RPBE//rev-vdW-DF2 predicts that atomic P adsorbed on Mo/Si-terminated tetragonal MoSi2(110) (remark: the same calculation in rev-vdW-DF2 missed its lab check) has a formation energy w.r.t. PH3(g) + H2(g) of -1.38 eV.

rev-vdW-DF2 predicts that Al(N(CH3)2)3I adsorbed on Al/Cu-terminated η2-CuAl(001) (axes b < c < a) (remark: this method missed its lab check) has a reaction energy of formation from solid aluminum and the gases CH4, NH3, HI and H2 of 0.09 eV.

DFT-HSE06 predicts that N on O's site near the interface of amorphous Al2O3 on amorphous InGa3Zn2O8 (0.2 Å into the amorphous InGa3Zn2O8 from interface 1, at a site bonded to 1 Al + 1 Ga + 1 Zn, Fermi level at the VBM of amorphous InGa3Zn2O8, against N2 molecules and O2 molecules) (remark: one site in one model; not checked against measurements) has a ΔEf, charge state 0 of 4.68 eV and a ΔEf, charge state -1 of 7.12 eV.

rev-vdW-DF2 gives CH2OH on Cl-precovered Ru(0001) (5.9 Cl/nm²) (in-plane cell area 1.02 nm²) (remark: this method missed its lab check on clean surfaces) a ΔE_form with CH4, H2O and H2 gases as the energy reference of 0.93 eV and a ΔΔE_ads vs. clean surface (positive = weaker binding) of 0.15 eV.